DFT results

1. the reaction N2O* → NO* + N* on Rh(111) precovered with 2.5 Me-amd per nm², 1.57 nm² cell, Me-amd: N,N'-dimethylacetamidinate: rev-vdW-DF2 nitrogen–nitrogen distance in the transition structure (bond being broken) 1.69 Å, magnitude of the imaginary vibrational wavenumber at the saddle point, slab kept rigid 305 cm-1, transition-state net Bader charge of the adsorbate -1.07 e, ZPVE correction to the forward barrier height -0.04 eV
2. surface reaction N2O* → NO* + N* over Mo(110) in the presence of 2.3 adsorbed acac groups per nm², 1.75 nm² cell, acac: acetylacetonate: rev-vdW-DF2 (remark: the layer has a lower arrangement that the search missed; the barrier may be too high, as the path starts above the reactants' lowest state; the layer rearranges into a higher form than its reference, and a lower one may exist) nitrogen–nitrogen distance in the transition structure (bond being broken) 1.80 Å, magnitude of the imaginary vibrational wavenumber at the saddle point, slab kept rigid 371 cm-1, transition-state net Bader charge of the adsorbate -1.80 e, ZPVE correction to the forward barrier height -0.03 eV